First-principles data

When the band of the Si-O stretch of OH bonded to Si (mixed with the bend of OH bonded to Si; motion of the slab's own bonds; 6 modes per cell) at the reacting site before the step O-H* + SiMe3(NMe2) → O-SiMe3* + HNMe2 on hydroxylated α-cristobalite SiO2(101) (single silanols, 4.9 OH/nm²) (cell covering 1.6 square nanometres) is calculated with HSE06-D3(BJ) (remark: not checked against measurements), the infrared intensity per cell for polarization perpendicular to the surface is 500 km/mol.

When C-doped GaSb (F-43m, 6.25% of Sb sites substituted, 1.1×10²¹ cm⁻³) (regular array of uncharged dopant atoms, r2SCAN+rVV10-optimized cell of the undoped host, spin-orbit effects omitted) is calculated with TASK on r²SCAN geometries (remark: not checked against measurements), the L-valley energy relative to the conduction band minimum in the undoped host is 0.225 eV, the L-valley energy shift with respect to the CB edge due to doping is 0.371 eV and the E_c(0.81 ΓX) − E_CBM in the undoped host is 0.683 eV.

We ran r2SCAN on an O atom (bonded to 4 Zn; 2.95 Å from the defect) at an O vacancy holding one H (charge +1; as H on metal; the missing O was bonded to 4 Zn; nearest metals Zn at 1.9 Å, Zn at 2.0 Å, Zn at 2.1 Å, Zn at 2.1 Å and Zn at 3.5 Å) in amorphous In-Zn oxide (In:Zn = 1:5) (remark: not checked against measurements; a learned potential made the glass; without the cell's charged background, about 0.2 eV higher per unit of positive charge; with the core hole its sign may differ) and found that its initial-state ΔBE(O 1s) vs. the O mean in the defect-free film is 0.34 eV and its initial-state O 1s core-level binding energy shift relative to the same atom in the defect-free structure is 0.21 eV.

When an O atom (bonded to 3 In and 1 Zn; 2.79 Å from the defect) at an O vacancy (charge 0; the missing O was bonded to 1 Ga and 3 Zn; nearest metals Zn at 1.6 Å, Ga at 1.7 Å, Zn at 2.3 Å, Zn at 2.5 Å and In at 3.2 Å) in amorphous In-Ga-Zn oxide (In:Ga:Zn = 3:2:1) is calculated with r2SCAN (remark: such values missed their lab check; a learned potential made the glass), the C_Q(¹⁷O) is -2.67 MHz and the electric field gradient asymmetry parameter is 0.72.

We ran PBEsol with a finer k-mesh on r²SCAN+rVV10 geometries on a ferroelectric o-phase (Pca21) Hf0.5Zr0.5O2 (001) layer between two grounded Mo (110) contacts (film 8 cation planes thick, ordered alloying, bcc Mo at the film's in-plane lattice constant, sharp monodomain, cubic fluorite reference for P, Ru monolayer substituting the top electrode's film-side first plane) (remark: not checked against measurements; an electrode reconstructed) and found that its energy per unit area for upward polarization relative to downward is -0.73 J m⁻².

We ran HSE06 on r²SCAN geometries on an O atom (bonded to 2 In and 2 Zn; 2.61 Å from the defect) at an O vacancy holding one H (charge +1; as H on metal; the missing O was bonded to 1 In and 2 Zn; nearest metals Zn at 1.9 Å, Zn at 1.9 Å, In at 2.8 Å, Ga at 3.2 Å and Ga at 3.4 Å) in amorphous indium gallium zinc oxide with an atomic ratio of In:Ga:Zn = 1:1:2 (remark: such values missed their lab check; a learned potential made the glass) and found that its C_Q(¹⁷O) is 2.25 MHz.

We ran r2SCAN on a freestanding 0.76 nm thick membrane with (10-10) surface orientation, made of Ni2Al3 [No. 164] (7 atomic layers, Al-terminated on both sides, T = 300 K, transport along [0001]) (remark: not checked against measurements) and found that its Sharvin conductance per unit width is 3.15 G₀/nm, its conductance per unit cross-section in the ballistic limit is 0.320 ×10¹⁵ S/m², its per-area ballistic conductance ratio (G/A)/(G/A)_bulk is 0.748 and its conductivity relative to bulk at the same constant relaxation time is 0.626.

We ran ωB97M-V/C-PCM//B3LYP-D4 on the cleavage of the Al–N bond by H3PO4 in water for the Al(OH)2(H2O)-NH2 cluster model of AlN (with 3 extra explicit water molecules and 1 M etchant, route where the new group first attaches to the metal) (remark: this method missed its lab check; the change with temperature is unreliable; the metal has fewer neighbors than in many solids, so may react far more easily than its film; the metal may hold too few waters; ωB97M-V's barriers on metals are below measured ones) and found that its decadic logarithm of the Eyring–Polanyi rate per bond in s⁻¹ at 80 °C with etchant at 1 mol dm⁻³ is 8.6 and its decadic logarithm of the Eyring–Polanyi rate per bond in s⁻¹ at 160 °C with etchant at 1 mol dm⁻³ is 7.9.